Relaxed structures from a DFT study of the reaction TiF4* → TiF3* + F* on Si-terminated C54-TiSi2(111) precovered with 10.3 Cl per nm²

They can include metastable forms and reference structures, such as a clean host or a free molecule. Learned potentials proposed many of the starting structures, and made any amorphous part.

A slab (Cl14Si48Ti24), relaxed in rev-vdW-DF2 with the first 30 atoms held:
86
Lattice="11.8869 0 0 -3.2621 11.4608 0 0 0 25" pbc="T T F"
Si 0.07 2.651 6
Si 6.014 2.651 6
Si 2.945 6.471 6
Si 8.889 6.471 6
Si -0.123 10.292 6
Si 5.82 10.292 6
Si 3.042 1.896 6.934
Si 8.986 1.896 6.934
Si -0.026 5.716 6.934
Si 5.917 5.716 6.934
Si 2.849 9.536 6.934
Si 8.792 9.536 6.934
Ti 5.072 0.384 7.256
Ti 11.016 0.384 7.256
Ti 2.004 4.204 7.256
Ti 7.947 4.204 7.256
Ti -1.065 8.024 7.256
Ti 4.879 8.024 7.256
Ti -0.968 3.448 8.19
Ti 4.975 3.448 8.19
Ti 1.907 7.269 8.19
Ti 7.85 7.269 8.19
Ti -1.162 11.089 8.19
Ti 4.782 11.089 8.19
Si 1.062 1.936 8.512
Si 7.005 1.936 8.512
Si 3.937 5.757 8.512
Si 9.88 5.757 8.512
Si 0.868 9.577 8.512
Si 6.812 9.577 8.512
Si 4.011 1.211 9.416
Si 9.951 1.248 9.431
Si 0.948 5.034 9.42
Si 6.876 4.991 9.45
Si 3.765 8.86 9.448
Si -2.183 8.837 9.47
Si 2.916 3.436 9.667
Si -0.192 7.286 9.716
Si 5.766 7.288 9.725
Si 2.723 11.14 9.7
Si 8.64 11.141 9.657
Si 8.882 3.45 9.783
Si 5.784 10.366 10.526
Si 0.013 2.619 10.593
Si 2.79 6.539 10.553
Si -0.163 10.336 10.574
Si 5.853 2.629 10.729
Si 8.785 6.454 10.668
Ti 8 1.174 11.008
Ti -1.052 4.976 10.996
Ti 4.799 5.033 10.963
Ti 2.118 1.171 11.09
Ti 7.738 8.772 11.207
Ti 1.855 8.855 11.284
Ti 1.844 4.157 11.814
Ti 10.869 0.489 11.863
Ti 7.628 4.031 11.942
Si -2.263 10.401 11.891
Ti 4.974 0.315 11.987
Ti -1.21 8.002 12.024
Ti 4.771 7.982 12.017
Si 3.894 10.436 12.056
Si 3.966 2.874 12.238
Si 0.78 6.388 12.178
Si 6.748 6.382 12.177
Si -0.62 3.093 12.776
Si 3.349 5.702 13.083
Si 6.112 10.18 13.066
Si 9.107 2.166 13.193
Si 9.567 4.748 13.261
Si 0.243 9.734 13.299
Cl 2.829 0.503 13.44
Cl 2.86 8.028 13.53
Cl 8.786 8.067 13.47
Cl 5.948 7.129 14.139
Cl 0.988 3.327 14.182
Cl -0.028 6.912 14.164
Cl 5.961 0.651 14.345
Si 4.931 2.532 14.382
Cl 6.551 3.881 14.444
Cl 6.517 10.116 15.13
Cl 8.991 1.776 15.247
Cl 3.442 5.402 15.164
Cl 9.565 5.137 15.314
Cl 0.565 9.756 15.384
Cl 4.077 2.397 16.249
